[r²SCAN on r²SCAN+rVV10 geometries] TiSi2(001) (Strukturbericht C54, clean surface), I atom (bonded to Ti of the surface; one of 4 alike) of reacted SiI4 (split into Si (on Si and Ti) and 4 × I (on Ti)), coverage 0.64 × 10¹⁴ cm⁻² (remark: the thin slab distorts; the surface is metastable, as it has a lower form; other products may be lower): ground-state QTAIM charge of I = -0.47 e, Bader charge of I with the core hole (hole charge included) = 0.03 e, adsorbate's uptake of Bader electrons in response to core ionisation (overstates the charge transfer) = 0.66